DFT results

orthorhombic Cd2Zn2S3Se (space group Pmm2)
functional: LMBJ
CBM effective mass: 0.24 m0